Computed values

Compound  Symmetry  Method  Remark  net magnetization [μ_B/atom]
YHF  P4/nmm  rev-vdW-DF2  -  0.00
HfNb3C4  P-3m1  PBEsol  -  0.00
K2(NO3)(N3)  Amm2  r2SCAN+rVV10  -  0.00
CuW2N3  P-3m1  r²SCAN  -  0.00
CdNiO2  R-3m  r2SCAN+U  -  0.00
YAc2RhO7  Cmcm  r²SCAN  the magnetic order is undecided  0.18
CsAl(CN2)2  I-42d  r²SCAN  -  0.00
CuNiO2  C2/m  r2SCAN+U  -  0.00
rock-salt CaTe  Fm-3m  r2SCANh  -  0.00
BaMoO4  Pnma  r2SCAN+U  -  0.00
SrCu2Al  P6_3/mmc  PBEsol  -  0.00
CePd6O8  Immm  r²SCAN  -  0.00
CuHgZnBr5  C222  r2SCAN+rVV10  -  0.00
CaGe2B6  R3m  r²SCAN  -  0.00
Bi2SbAsO8  P-1  r2SCAN+rVV10  -  0.00
SrDyAuSe3  Pnma  r2SCAN+rVV10  4f moments left out  0.00
BiAsO3  P2_1/c  HSE06  -  0.00
BeAl2SiO6  P-1  r²SCAN  -  0.00
CaYInTe3  P3m1  r²SCAN  -  0.00
TaOsSb3  P-4c2  r²SCAN  -  0.00
Al4SiCN4  Cmc2_1  HSE06  -  0.00
SrNiCo2O6  Cmcm  r2SCAN+U  -  0.00
Mg4Al2Te7  C2  r2SCANh  -  0.00
NbSe4  P4/mcc  r²SCAN  -  0.00